First-principles data

According to r2SCAN+rVV10//rev-vdW-DF2, the Si₃H₈* → SiH₃SiHSiH₃* + H* step on Co/Si-terminated CoSi(100) carrying 3.2 preadsorbed N,N'-dimethylacetamidinate (Me-amd) ligands per nm² (1.56 nm² cell, Me-amd: N,N'-dimethylacetamidinate) (remark: the same calculation in rev-vdW-DF2 missed its lab check on clean surfaces' barriers; the layer has a lower arrangement that the search missed; the barrier may be far too high, as the path may not begin at the reactant's lowest pose; the slab's lower magnetic state isn't used; the clean surface's cell may differ in width; the clean surface's value is doubtful) has a TS energy shift, covered minus clean surface, gas-referenced of 3.39 eV. According to PBE0-D3(BJ)//ωB97X-D3(BJ), the gas-phase ligand exchange Hf(N(CH3)2)3Cp + SiH2Cl2 → Hf(N(CH3)2)2CpCl + SiH2ClN(CH3)2 (remark: not checked against measurements) has a reaction enthalpy ΔHr (298 K) of -94.8 kJ/mol. At the HSE level, the S_N–V_N center in GaN (gallium nitride) (+1 charge state, S = 1/2, symmetry close to C1) shows a total spin-up minus spin-down population of the Ga atoms of 0.64 electrons, a total spin-up minus spin-down population of the N atoms of 0.36 electrons and a total spin-up minus spin-down population of the S atoms of 0.00 electrons. According to r2SCAN on HSE06 geometries, the B_C–Mg_C center in C (carbon) (space group Fd3̄m) (charge +1, spin 1, about C3v symmetry, nucleus: C with 4 C at 1.53 to 1.54 Å, 2.35 Å from the atom with the most spin, mean of 6 alike) has an integrated spin magnetization in the atom's Voronoi volume of 0.037 electrons. According to GGA-PBEsol, Hf₀.₅Zr₀.₅O₂ (polar orthorhombic, No. 29) doped with Y and P on 6.25% and 6.25% of the cation sites respectively (zero stress, single Hf₁₄Zr₁₄Y₂P₂O₆₄ SQS, single domain, axis 1 ∥ long axis, axis 3 ∥ P (fluorite reference)) (remark: not checked against measurements) has a second-order elastic constant C44 of 73 GPa, a second-order elastic constant C55 of 63 GPa and a second-order elastic constant C66 of 94 GPa. At the r2SCAN + Landauer transport level, Cl at the Σ5 (210)[001] symmetric tilt grain boundary in bcc W (substituting for W, 1.11 solute atoms per nm²) (remark: this method missed its lab check on pure metals' clean boundaries; may not be converged) shows an impurity-induced excess boundary resistance (resistance × area) of -0.010 fΩ m², an ASR (area-specific resistance) of 1.40 fΩ m², an average reflection probability R of 54.4 % and an area-normalized Landauer conductance of 0.3886 ×10¹⁵ S/m². At the HSE level, an O vacancy near the interface of HfO2 on GaN(0001) (0.8 Å into the amorphous HfO2 from interface 1, the Ga face, (0001), of GaN against HfO2, at a site bonded to 1 Ga + 2 Hf) (remark: one site in one model; includes a wider rearrangement of the stack; not converged with the cell's size; a lower structure may be missing; this method missed its lab check; includes rebonding) shows a mass-weighted structural difference between the equilibrium geometries in charge states +2 and 0 of 18.0 amu^½ Å. According to ωB97M-V/SMD//B3LYP-D4, the breaking of the Si-N bond of the SiN_x model cluster Si(NHSiH₃)F₂-NHSiH₃ by the H₃PO₄/H₃O⁺ pair in water (explicit solvation by 3 extra waters, 1 molar etchant in preassociated form, associative channel) (remark: this method missed its lab check) has a Gibbs free energy of association of the separated reactants into the reactant complex at 25 °C of 37.4 kJ/mol, a first transition-state free energy referenced to the reactants at infinite separation (silicon–oxygen bond formation, 25 °C) of 50.6 kJ/mol, a Gibbs energy change from the separated reactants to the first intermediate (adduct) at 25 °C of 13.8 kJ/mol, a ΔG(IM2) relative to isolated reactants (adduct, T = 25 °C) of -2.8 kJ/mol and a relative Gibbs energy of the post-reaction complex (25 °C, separated reactants as zero) of -41.6 kJ/mol.